compound & case & theory & WBO(Sc–F) & Sc–OH2 Wiberg bond index \\
\hline
aqueous [ScF3(H2O)3] & octahedral, singlet & ωB97M-V/SMD//B3LYP-D4 with no outer waters & 0.62 & 0.27 \\